* cobalt metal (Co) (P6$_3$/mmc), (10$\bar{1}$0) biaxial tension, equal in-plane strains, zero out-of-plane normal stress: RPBE (remark: not checked against measurements; the functionals may not fail in the same way; in PBEsol an instability sets in before the peak) ideal biaxial strength (first maximum of the true stress) 17.2 GPa, engineering strain at the ideal biaxial strength 8.5 %